formula; symmetry; case; theory; remark; result
Ag2CO3; P2_1/m; Cu interstitial, in equilibrium with the competing phases the host would decompose into; r2SCAN with HSE06 band edges; -; "E_f(q = +1, EF = E_VBM) 0.94 eV; E_f(q = -1, EF = E_VBM) 3.96 eV"
BaCo0.5Mg0.5F4; P1; random-alloy phase; DFT-HSE06; -; computed bandgap energy 5.14 eV
NaBa3TaO6; R-3c; Na on Ta's site, in the growth that favours it most; r2SCAN with HSE06 band edges; further charges may be stable; "E_f(q = -1, EF = E_VBM) 4.41 eV; E_f(q = -2, EF = E_VBM) 5.98 eV; E_f(q = -3, EF = E_VBM) 7.80 eV; E_f(q = -4, EF = E_VBM) 9.94 eV"
InN; F-43m; Zn on the In site, in equilibrium with the competing phases the host would decompose into; r2SCAN with HSE06 band edges; -; "E_f(q = 0, EF = E_VBM) 2.02 eV; E_f(q = -1, EF = E_VBM) 2.21 eV"